First-principles data

compound; space group; functional; peak n-type ZT at 600 K with the lattice thermal conductivity scaled from 300 K
Bi2Pb2SeTe4; P-3m1, no. 164; derived from AMSET without the carriers' screening of phonons (r²SCAN's bands fitted to HSE06's, with spin-orbit coupling), and from the phonons' Boltzmann equation (r²SCAN+rVV10); 0.82